Calculated properties

We ran HISS on Bi₂CdK₂Sn (No. 156) (on the lattice of K2PbSnBi2) and found that its theoretical E_gap is 0.00 eV.
When Au₄CuSn (No. 65) is calculated with PBEsol, the D(E) averaged from about 0.2 eV below to about 0.2 eV above EF is 0.309 states/eV per atom, the direction-averaged Drude plasma frequency is 7.347 eV and the bulk resistivity × MFP, directional mean is 9.861 10⁻¹⁶ Ω m².
We ran PBEsol on ScSnZr₄ (No. 65) and found that its bulk modulus B0 is 91 GPa.
When TlCaRhI6 (P312) is calculated with r²SCAN-L, the formation enthalpy is -1.01 eV/atom.